Within PBEsol, Ag3AsSe4 (P-43m) (-1.6% biaxial strain in the (111) plane) is found to have a density of electronic states g(E) within roughly 0.2 eV on either side of the Fermi level of 0.470 states/eV per atom, an energy difference ΔE with respect to the unstrained lattice of 2.870 meV atom⁻¹ and a half-trace of the in-plane stress tensor (compression negative) of -1.134 GPa. Within PBEsol, Mo2Sn3Si (Fmm2) is found to have an elastic Debye temperature θD of 397.6 K. Within PBEsol+D3(BJ), LaInTe (No. 129) is found to have a density of electronic states g(E) within roughly 0.2 eV on either side of the Fermi level of 0.855 states/eV per atom. Within DD-PBE0, SnGeO2 (No. 7) is found to have a computed electronic band gap of 2.71 eV. Ca2Co3Ag (No. 166) was studied in HSE06, where its magnetic moment equals 0.76 μB/atom. Zr2S (No. 194) (-0.75% uniaxial strain along [0001]) was studied in r2SCAN, where its lattice parameter along the a axis equals 3.454 Å, its c lattice constant equals 11.83 Å, its calculated density equals 5.827 g/cm3, its mean nearest-neighbour distance equals 2.647 Å, its minimum first-shell distance around Zr equals 2.647 Å and its first-shell Zr bond distance (max.) equals 2.647 Å. Within optB88-vdW, Ru2RhAg (No. 47) is found to have a cell volume per atom of 15.0 Å³/atom. SrCaIr4Ge4 (No. 65) was studied in PBEsol (remark: without LO-TO splitting), where its highest Γ-point phonon frequency equals 269 cm⁻¹. Within MS2, CuIn2 (No. 225) is found to have an E_form of -0.07 eV/atom. Within r²SCAN+D3(BJ), Zr2TeSe (No. 74) is found to have a cell volume per atom of 23.4 Å³/atom. PbC2Si5 (No. 8) was studied in r²SCAN+SOC, where its E_form equals 0.45 eV/atom. Within PBEsol, Pt10PbGe (No. 2) is found to have a computed electronic band gap of 0.00 eV. Ca2Al3Ge (P-6m2) was studied in PBEsol, where its lowest ω_opt(Γ) (< 0 if imaginary) equals -58.33 cm⁻¹. In2Al2NP3 (No. 38) (-3% biaxial strain in the (001) plane) was studied in HISS, where its cell volume per atom equals 19.1 Å³/atom. Ti3Cu2 (No. 139) was studied in HSE06 (remark: without LO-TO splitting), where its highest Γ-point phonon frequency equals 288 cm⁻¹. Within r2SCAN, BeO (No. 87) (+4.5% biaxial strain in the (001) plane, other dimensions held) is found to have a computed Eg (direct) of 6.512 eV. Measurements on unstrained BeO (wurtzite, P63mc) find a band gap of 10.59 eV.